| Formula | Case | Method | Remark | Result |
|---|---|---|---|---|
| OH-terminated α-cristobalite SiO₂(101) with 4.9 single Si-OH groups per nm² | band of the Si-O stretch of OH bonded to Si (mixed with the motion of the slab's own bonds; the lower in wavenumber of 2 such; one mode per cell) at the reacting site before the step O-HfCl3* + H2O2 → O-HfCl2(OOH)* + HCl (earlier: HfCl4 binds at O-H and loses Cl as HCl), 1.6 nm² cell | GGA-PBEsol | not checked against measurements | infrared intensity per cell for polarization perpendicular to the surface 27 km/mol |
| Si(100)-(2×1) with 0.5 ML OH and 0.5 ML H (one of each on every dimer, OH all on one side of the row) | band of the symmetric Si-O stretch of O bonded to two Si (mixed with the symmetric Si-C stretch of CH3 bonded to Si; one mode per cell) at the reacting site after the step O-H* + SiMe3(NMe2) → O-SiMe3* + HNMe2, 1.2 nm² cell | r2SCAN+rVV10 | not checked against measurements; the product may have lower forms | infrared intensity per cell for polarization perpendicular to the surface 0.4 km/mol |
| hydroxylated monoclinic HfO2(-111), with 2.3 terminal OH and 2.3 bridging OH per nm² | band of the O-H stretch of hydrogen-bonded OH bonded to two Hf (one mode per cell) at the reacting site after the step O-H* + HfCp2Cl2 → O-Hf(C5H5)2Cl* + HCl, 1.3 nm² cell | r2SCAN+rVV10 | not checked against measurements; the product may have lower forms | infrared intensity per cell for polarization perpendicular to the surface 73 km/mol |
| a-InGaZnO₄ with 6.9 surface OH sites per nm² | band of the O-H stretch of OH bonded to two Zn (one mode per cell) at the reacting site after the step O-H* + O-SiH2(NHtBu)* → (O)2SiH2* + tBuNH2 (earlier: SiH2(NHtBu)2 binds at O-H and loses NHtBu as tBuNH2), 1.2 nm² cell | r2SCAN+rVV10 | not checked against measurements; one small patch, and a learned potential made the glass; the product may have lower forms | infrared intensity per cell for polarization perpendicular to the surface 28 km/mol |
| a-Si₃N₄ with NH₂ and NH surface densities of 4.3 and 4.3 nm⁻² | band of the antisymmetric Si-C stretch of CH3 bonded to Si (mixed with the antisymmetric Si-N stretch of N bonded to three Si; the higher in wavenumber of 2 such; one mode per cell) at the reacting site after the step N-H* + SiMe3(NMe2) → N-SiMe3* + HNMe2, 1.2 nm² cell | GGA-PBEsol | not checked against measurements; one small patch, and a learned potential made the glass; the product may have lower forms; less sure, as it couples to atoms that were held; rough, from few k-points | in-plane IR intensity per cell (x + y) 130 km/mol |
| Ge(100)-(2×1) with 0.5 ML SH and 0.5 ML H (one of each on every dimer, SH all on one side of the row) | band of the Ge-H stretch of GeH bonded to three Ge (one mode per cell) at the reacting site before the step S-H* + MoO2Cl2 → S-MoO2Cl* + HCl, 1.3 nm² cell | rev-vdW-DF2 | not checked against measurements | infrared intensity per cell for polarization perpendicular to the surface 12 km/mol |
| Ru(0001) with a (2×2) O adlayer at quarter-monolayer coverage in hcp hollows | band of the antisymmetric C-H stretch of CH3 bonded to In (4 modes per cell) at the reacting site after the step InMe3 → InMe2* + Me*, 1.0 nm² cell | rev-vdW-DF2 | not checked against measurements; the product may have lower forms | infrared intensity per cell for polarization perpendicular to the surface 4.6 km/mol |
| bare Mo(110) | band of the C-H stretch of CH3 bonded to C (the higher in wavenumber of 2 such; one mode per cell) at the reacting site before the step Et* + H* → C2H6 (earlier: C2H6 dissociates at a bond to H), 1.1 nm² cell | rev-vdW-DF2 | not checked against measurements | infrared intensity per cell for polarization perpendicular to the surface 6.9 km/mol |